DFT results

With DFT (PBEsol), we obtain for Cr2Rh3Pt4 [No. 12] (remark: not the ground state) a bulk modulus of 249 GPa.

Calculations on a neutral Zn vacancy defect (site 1 of 2) in CdZn2S3 [No. 160] (supercell of 24 atoms) with DFT (r2SCAN) yield a mean outward shift of the defect site's first shell of neighbours of -0.016 Å and a largest shift of a host atom of 0.216 Å.

Calculations on Ti substituting for Ru in FeSi-type RuSi [No. 198] (sublattice concentration 1/16) with hybrid DFT (HSE06) (remark: doubtful: it includes the strain energy of another functional's geometry) yield a substitution energy of 0.75 eV.

Calculations on Cd substituting for Al (6-fold site) in Sr2CaAg2Al7 [No. 12] (sublattice concentration 1/21) with r²SCAN+SOC (remark: doubtful: it includes the strain energy of another functional's geometry) yield a substitution energy of 0.16 eV.

With HISS, we obtain for Ga substituting for Ge in Sr2GeO4 [No. 14] (sublattice concentration 1/4) (remark: doubtful) a computed widest gap near the Fermi level of 3.464 eV.

With DFT (r2SCAN), we obtain for Pd2CuIn(100) [No. 139] (6.1 Å thick layer) a surface energy of 1.39 J/m2.

Calculations on a neutral Zr-on-Al antisite in Zr3CoPtNiAl3 [P3] (27-atom cell, from the pure elements) with hybrid DFT (HSE06) (remark: doubtful: it includes the strain energy of another functional's geometry) yield a defect formation energy of 1.85 eV.

Calculations on Nb4Mo3Cr [P4/mmm] with hybrid DFT (HSE06) yield a computed band gap of 0.00 eV.

With hybrid DFT (HSE06), we obtain for Pd substituting for Pt in Ba6PtAs2 [P-1] (1 in 4) a density of states within about 0.4 eV of the Fermi level of 0.536 states/eV per atom.

With DFT (PBEsol), we obtain for a neutral Se-on-In antisite (site 7 of 8) in a sheet of In8Te2Se3S3 (32-atom cell, from the pure elements) (remark: doubtful: the cell, or its vacuum, may be too small for this result) a defect formation energy of 1.82 eV.

With hybrid DFT (HSE06), we obtain for the (100) surface of Zr3TiN4 [I4/mmm] (9.0 Å film) a computed band gap of 0.00 eV.

Calculations on Ag substituting for Mg in MgHf2C [No. 194] (sublattice concentration 1/8) with hybrid DFT (HSE06) yield a density of states within about 0.4 eV of the Fermi level of 0.483 states/eV per atom.

Calculations on Li2CaAg2P2(10-11) [No. 166] (10.9 Å thick layer) with HSE12 (remark: doubtful: this k-mesh is coarse for a metal) yield an ionization energy of 3.89 eV.

Calculations on the (11-20) surface of AgAsO3 [R-3] (9.8 Å film) with hybrid DFT (HSE06) yield an ionization energy of 7.35 eV.

Calculations on a neutral Se vacancy defect (site 2 of 3) in Tl2SiSe3 [No. 2] (36-atom cell, chemical potentials of the pure elements) with DFT (r2SCAN) yield a defect formation energy of 2.18 eV.

Calculations on NiCuTe [No. 216] with DFT (PBEsol) yield a bulk modulus of 120 GPa.

With r²SCAN+SOC, we obtain for TaNbMoP3(010) [No. 38] (9.8 Å thick layer) (remark: doubtful: the cells may differ in a second way, such as a distortion that only some of them made, so their differences needn't come from the stated change) a density of states within about 0.2 eV of the Fermi level of 0.537 states/eV per atom.

With DFT (r2SCAN), we obtain for WP4(001) [No. 15] (10.9 Å thick layer) a work function of 5.04 eV.

Calculations on B1 CrN(001) (18.2 Å thick layer) with DFT (r2SCAN) (remark: not the ground state; doubtful) yield a surface energy of 1.54 J/m2.

Calculations on AgAl6(101) [No. 139] (8.6 Å thick layer) with DFT-LDA (remark: doubtful: it includes the strain energy of another functional's geometry) yield a surface energy of 1.21 J/m2.

With mBEEF, we obtain for L10 TaIr(110) (8.1 Å thick layer) (remark: doubtful: it includes the strain energy of another functional's geometry) a surface energy of 3.23 J/m2.

With AM05, we obtain for C substituting for N in ScHfN2 [No. 194] (sublattice concentration 1/16) a density of states within about 0.4 eV of the Fermi level of 0.256 states/eV per atom.

With r²SCAN+D3(BJ)-ATM, we obtain for MgYPd(10-10) [No. 189] (12.8 Å thick layer) a surface energy of 1.38 J/m2.

With DFT (PBEsol), we obtain for CsReF6(11-20) [No. 148] (4.0 Å thick layer) a mean distance to the nearest neighbour of 2.034 Å, a distance between the film's outermost nuclei of 2.658 Å and a shortest distance between two atoms of 1.875 Å.

Calculations on a neutral Co vacancy in MnCoPd6 [P4/mmm] (32-atom cell) with hybrid DFT (HSE06) (remark: doubtful: the run may have ended in a false, metastable or unconverged electronic or spin state) yield a density of states within about 0.4 eV of the Fermi level of 0.500 states/eV per atom, a spin polarisation near the Fermi level of -52.75 % and a net spin moment of the cell of 32.22 μB.

With HISS, we obtain for ZrCu3(0001) [No. 194] (10.4 Å thick layer) a density of states within about 0.2 eV of the Fermi level of 0.605 states/eV per atom.

With hybrid DFT (HSE06), we obtain for a thin film exposing the (11-20) face of Rb3HCl2 (roughly 9 Å in thickness, a {110} face of the cubic parent, outermost rubidium substituted with cesium) a computed smallest direct gap of 3.579 eV.

Calculations on a neutral Pd-on-Ta antisite in TaPd6Zn [P4/mmm] (32-atom cell) with DFT (PBEsol) yield a density of states within about 0.4 eV of the Fermi level of 0.738 states/eV per atom.

With DFT (PBEsol), we obtain for Cr4GeC2As(11-20) [No. 187] (7.3 Å thick layer) (remark: doubtful) a net moment of 0.30 μB/atom.

Calculations on S substituting for O (5-fold site) in Sr2CrNbO6 [No. 12] (sublattice concentration 1/18) with DFT (PBEsol) (remark: not the ground state) yield a substitution energy of 4.09 eV.

With DFT (r2SCAN), we obtain for Ru3Rh2CoAl6 [No. 12] a lattice constant a of 7.238 Å, a lattice constant b of 12.53 Å and a lattice constant c of 4.177 Å.

Calculations on YbMn2Ge2 [No. 139] with optB86b-vdW (remark: doubtful: it includes the strain energy of another functional's geometry) yield an energy of formation of -0.38 eV/atom.